4H-silicon carbide, Cu(Si) defect, h configuration on the Si sublattice, M(q = -1) = 2 μ_B, M(q = -2) = 1 μ_B
functional: HISS
remark: such values missed their lab check
lattice relaxation energy in charge state -1, starting from the relaxed structure of charge state -2: 0.30 eV
Huang–Rhys factor S for relaxation in charge state -1 from the geometry of charge state -2: 4.7
effective vibrational quantum ħΩ at charge -1 along the generalized coordinate Q between charge states -1 and -2: 54 meV
lattice relaxation energy in charge state -2, starting from the relaxed structure of charge state -1: 0.31 eV
Huang–Rhys factor S for relaxation in charge state -2 from the geometry of charge state -1: 4.7
effective vibrational quantum ħΩ at charge -2 along the generalized coordinate Q between charge states -1 and -2: 55 meV

the fcc Ir(111) / 6.9 H atoms per nm² / fcc Ir(111) junction, listed from the bottom up, close-packed rows parallel, the two leads aligned
functional: PBEsol
remark: the same calculation in r2SCAN missed its lab check; an idealized interface
separation energy per unit area at the weakest plane: 4.42 J m⁻²

Tl_i in amorphous SiO2, Fermi level at the middle of the band gap
functional: HSE06 on r²SCAN geometries
remark: not checked against measurements; a learned potential made the glass
minimum-energy charge state q: 1 e

reaction MoCp(CO)2(NO)* → Mo(cyclo[CCHCHCHCH])(CO)2(NO)* + H* on Mo(110) precovered with 1.1 (Cp) per nm², supercell area of 1.75 nm²
functional: RPBE//rev-vdW-DF2
remark: the barrier may be too high, as the path starts above the reactants' lowest state; the clean surface's value is doubtful
transition-state destabilisation relative to the clean surface, both energies referenced to the gas (positive = less stable): 0.20 eV

two-atom system of uncharged C and Al in free space, lowest state found, φ defined by V(r) = (Z_1Z_2e²/4πε_0r)φ(r)
functional: scalar-relativistic r²SCAN
remark: not checked against measurements
screening function at an interatomic distance of 0.07 Å: 0.633
screening function at an interatomic distance of 0.1 Å: 0.537
screening function at an interatomic distance of 0.125 Å: 0.472
screening function at an interatomic distance of 0.15 Å: 0.418
screening function at an interatomic distance of 0.2 Å: 0.338
screening function at an interatomic distance of 0.25 Å: 0.280

bare Cu(111) against SiOCH (modelled by methylated amorphous SiO2 with 2.8 Si-CH3 and 1.4 OH per nm²), initial uptake of bis(ethylcyclopentadienyl)ruthenium after the inhibitor methanethiol (100 Pa; a layer with a one-molecule gap in each cell wherever it stays), precursor partial pressure 10 Pa
functional: transition-state theory on r²SCAN+rVV10 (no better than guessing on published processes)
remark: this method missed its lab check on sticking probabilities; first steps on ideal surfaces, not a film's selectivity; one patch of a glass that a learned potential made; the limits are for a further step that takes 1 s or no time; the slab may have a lower form; this approach missed its lab check on selectivity
lower limit of the common logarithm of the Cu(111)-to-SiOCH uptake-rate ratio at 150 °C: 5.5
orders of magnitude by which uptake on Cu(111) is faster than on SiOCH at 150 °C, upper limit: 9.4

Hf0.5Zr0.5O2 (polar orthorhombic Pca2₁) doped with Ca on 3.12% of the cation sublattice and charge-balanced by vacancies on 1.56% of O sites, Zr16Hf15CaO63 SQS (one configuration), (111) film strained biaxially by +2%, collective polarization reversal, o-t-o path
functional: r²SCAN+rVV10
remark: not checked against measurements; the tetragonal structure is no minimum here, so the path may pass by others
ferroelectric switching barrier: 31.4 meV per formula unit
energy difference between the reversed and initial states at fixed dopant positions: 9.0 meV per formula unit
half of the polarisation reversal 2P_s along the c-axis: 43.2 μC/cm²
P_s (⊥ film plane): 24.5 μC/cm²

AbBcA BaCcB-stacked bilayer In2S3 (α-In2Se3 structure) with the tetrahedral sides facing outward, site letters run upward, cations lowercase and anions uppercase, external field D/ε0 measured along the upward surface normal, nuclei fixed
functional: r²SCAN+rVV10
remark: not checked against measurements
electronic polarizability per area α_⊥/ε_0 (from the slope of the potential step versus applied field): 15.46 angstrom

decomposition step of surface-bound cyclic CCH2CH2CHCHCHCH2CH to cyclic CCCH2CH2CHCHCHCH2 plus adsorbed H on Al/Ir-terminated IrAl(110)
functional: optB88-vdW//rev-vdW-DF2
remark: not checked against measurements
reaction energy relative to isolated adsorbed species, without coadsorbate interactions: -0.65 eV

Ir2Si2Y (P4/nmm), r2SCAN-relaxed structure
functional: r²SCAN + spin-orbit coupling + Boltzmann transport with a constant mean free path
remark: the same calculation in r2SCAN missed its lab check; so anisotropic that a polycrystal's value can lie far from the mean
ordinary Hall coefficient R_0 at 295 K in a weak field parallel to a (negative for electron-like carriers): 0.727 ×10⁻¹⁰ m³/C
ordinary Hall resistivity per unit field ρ_H/B at 295 K for weak B along c (negative for electron-like conduction): -0.307 ×10⁻¹⁰ m³/C
direction-averaged ordinary low-field Hall coefficient R_H at 295 K (negative for electrons): 0.382 ×10⁻¹⁰ m³/C

the gas-phase dissociative electron attachment e⁻ + ZnMe(NMe2) → ZnMe + NMe2⁻
functional: PBE0-D3(BJ)//ωB97X-D3(BJ)
remark: not checked against measurements
thermochemical threshold E_th(0 K): 2.40 eV

amorphous In-Ga-Zn-O (In:Ga:Zn = 1:3:2), Ga atom (bonded to 4 O; 3.84 Å from the defect) at an O vacancy (charge +2; the missing O was bonded to 2 Ga and 1 Zn; nearest metals Ga at 2.3 Å, Zn at 2.7 Å, Ga at 3.2 Å, Ga at 3.4 Å and Zn at 3.5 Å)
functional: r2SCAN
remark: such values missed their lab check; a learned potential made the glass
C_Q(⁷¹Ga): -14.1 MHz
quadrupole asymmetry parameter η: 0.66

C-type scandium oxide, H(i) defect, q = +1, point group C1
functional: HSE06 at r²SCAN's lattice
d(H–O) at the defect: 0.994 angstrom
H···A distance (A = nearest acceptor faced by the defect H, here O): 1.684 angstrom

gas-phase dissociative ionization e⁻ + InMe3(NMe3) → InMe2(NMe3) + CH3⁺ + 2 e⁻
functional: r²SCAN-D4//ωB97X-D3(BJ)
remark: not checked against measurements
thermochemical threshold E_th(0 K): 12.70 eV

Al(CH3)F2(ads) → Al(CH3)F(ads) + F(ads) on Al-terminated γ-TiAl(110)
functional: harmonic transition-state theory on rev-vdW-DF2
remark: this method missed its lab check on barriers
log10(k_1/s⁻¹), forward step, T = 200 °C: 6.8
log10(k_1/s⁻¹), forward step, T = 300 °C: 7.9
log10(k_1/s⁻¹), forward step, T = 400 °C: 8.7
log10 k_b (s⁻¹ per site, unit coverages) at 300 °C: 11.1
log10 of the reactive sticking coefficient at 300 °C: 0.0

rutile TiO2 with 1 La for Ti and 1 Ta for Ti in 16 formula units, lowest arrangement found, stress-free, space group P1, the ideal rutile cell's axes a ≤ b
functional: r²SCAN+rVV10
remark: not checked against measurements; the rutile cell is partly reconstructed; the rutile cell can't hold a distortion that may lower it
a: 4.634 angstrom
b lattice parameter: 4.647 angstrom
lattice parameter c: 3.023 angstrom
volume per formula unit: 32.54 Å3
maximum absolute deviation of the lattice angles α, β, γ from 90°: 1.2 °